Calculated properties

## LaYIr4 (F-43m)
r2SCAN results
electrons per atom (filled shells, La 5d): 2.4
band centre from the Fermi level (filled shells, La 5d): -3.05 eV
electrons per atom (filled shells, La 4f): 0.3
band centre from the Fermi level (filled shells, La 4f): -2.08 eV
electrons per atom (filled shells, Y 4d): 2.0
band centre from the Fermi level (filled shells, Y 4d): -3.02 eV

## Ba2GaGe4Zn3 (P-4m2)
r2SCAN results
electrons per atom (filled shells, Ba 5p): 6.0
band centre from the Fermi level (filled shells, Ba 5p): -13.74 eV
electrons per atom (filled shells, Zn 3d): 10
band centre from the Fermi level (filled shells, Zn 3d): -7.60 eV
electrons per atom (filled shells, Ga 4s): 1.3
band centre from the Fermi level (filled shells, Ga 4s): -6.66 eV